Simulation summary

[PBE] Sr-Bi compound Sr4Bi3 (I-43d), applied [110]–[001] shear of +1.2% (remark: doubtful): electronic DOS in a window of about ±0.4 eV centered on the Fermi energy = 0.561 states/eV per atom
[vdW-DF] NbW3S2Se6 (P3m1), biaxial ε∥ = +3.6%, (0001) plane: electronic DOS in a window of about ±0.4 eV centered on the Fermi energy = 0.232 states/eV per atom
[r2SCAN+rVV10] B13C2 (R-3m): electronic DOS in a window of about ±0.4 eV centered on the Fermi energy = 0.197 states/eV per atom
[LDA] hafnium zirconium niobium oxide (Hf2ZrNbO8) (Amm2) (remark: doubtful): electronic DOS in a window of about ±0.4 eV centered on the Fermi energy = 0.305 states/eV per atom
[r²SCAN] Os3NiSb3As5 (Pm), biaxial ε∥ = -2%, (001) plane (remark: doubtful): electronic DOS in a window of about ±0.4 eV centered on the Fermi energy = 0.245 states/eV per atom
[PBEsol] AlBAs2 (Cm): electronic DOS in a window of about ±0.4 eV centered on the Fermi energy = 0.156 states/eV per atom
[r²SCAN] zirconium titanium silicide (Zr3Ti2Si3) (P6_3/mcm): electronic DOS in a window of about ±0.4 eV centered on the Fermi energy = 0.543 states/eV per atom
[PBEsol] tungsten tantalum silicide (W4TaSi7) (Amm2), under 4 GPa pressure: electronic DOS in a window of about ±0.4 eV centered on the Fermi energy = 0.338 states/eV per atom
[PBE] Na4CTe6O (P-62m): electronic DOS in a window of about ±0.4 eV centered on the Fermi energy = 0.467 states/eV per atom
[r²SCAN] Hf-Au compound HfAu3 (R-3m): electronic DOS in a window of about ±0.4 eV centered on the Fermi energy = 0.587 states/eV per atom
[PBEsol] Sn4Hg2Se3Te3 (P2/m), under 4 GPa pressure: electronic DOS in a window of about ±0.4 eV centered on the Fermi energy = 0.355 states/eV per atom
[optB86b-vdW] MgCo6Si4Ge2 (P3m1), (0001)-plane biaxial strain: +2%, cell clamped out of plane: electronic DOS in a window of about ±0.4 eV centered on the Fermi energy = 0.512 states/eV per atom
[PBE+D3(BJ)] W3MoS2Te6 (Pm), under 4 GPa pressure: electronic DOS in a window of about ±0.4 eV centered on the Fermi energy = 0.320 states/eV per atom
[PBE] ordered Si1.5Ge0.5C (P3m1): electronic DOS in a window of about ±0.4 eV centered on the Fermi energy = 0.191 states/eV per atom
[PBEsol] tantalum molybdenum sulfide (TaMo3S8) (P-6m2), biaxial ε∥ = +4.5%, (0001) plane: electronic DOS in a window of about ±0.4 eV centered on the Fermi energy = 0.201 states/eV per atom
[PBE] cobalt manganese iron sulfide (CoMnFeS4) (Imma) (remark: not the ground state): electronic DOS in a window of about ±0.4 eV centered on the Fermi energy = 0.814 states/eV per atom, spin polarization ratio near the Fermi energy = -37.96 %, largest local magnetic moment (spin contribution) = 2.776 Bohr magnetons
[r²SCAN] rhenium molybdenum oxide (ReMoO6) (P2_1/m): electronic DOS in a window of about ±0.4 eV centered on the Fermi energy = 0.172 states/eV per atom
[PBEsol] VOF (P2_1/c): electronic DOS in a window of about ±0.4 eV centered on the Fermi energy = 0.361 states/eV per atom, spin polarization ratio near the Fermi energy = 99.56 %, largest local magnetic moment (spin contribution) = 1.907 Bohr magnetons
[PBE] ZrCo6Ge6 (P6/mmm), +3% biaxial strain in the (0001) plane, other dimensions held: electronic DOS in a window of about ±0.4 eV centered on the Fermi energy = 0.824 states/eV per atom, strain energy = 25.07 meV/atom, mean biaxial stress (tension positive) = 9.335 GPa
[BLYP] manganese titanium oxide (MnTi2O4) (Fd-3m), ε = +1.5% along [110], all other strain components zero: electronic DOS in a window of about ±0.4 eV centered on the Fermi energy = 0.566 states/eV per atom, spin polarization ratio near the Fermi energy = -41.29 %, largest local magnetic moment (spin contribution) = 4.074 Bohr magnetons
[PBE] C14 ScFe2, biaxial ε∥ = -3%, (10-10) plane: electronic DOS in a window of about ±0.4 eV centered on the Fermi energy = 0.929 states/eV per atom, spin polarization ratio near the Fermi energy = 3.76 %, largest local magnetic moment (spin contribution) = 1.460 Bohr magnetons
[PBE] Co-Al compound Co3Al (P-3m1), uniaxial strain ε = -1% along [11-20]: electronic DOS in a window of about ±0.4 eV centered on the Fermi energy = 0.992 states/eV per atom, largest local magnetic moment (spin contribution) = 1.737 Bohr magnetons, strain energy = 0.847 meV/atom, uniaxial stress (tension positive) = -2.376 GPa
[r2SCAN+D4] bismuth selenide (Bi2Se) (P-3m1), biaxial ε∥ = +1%, (0001) plane: electronic DOS in a window of about ±0.4 eV centered on the Fermi energy = 0.518 states/eV per atom
[PBEsol] Te (Pbam), under 4 GPa pressure (remark: doubtful: differences from other cells or methods may come from unequal k-meshes, smearings or other settings): electronic DOS in a window of about ±0.4 eV centered on the Fermi energy = 0.545 states/eV per atom, enthalpy relative to the Pm-3m phase = 3.75 meV/atom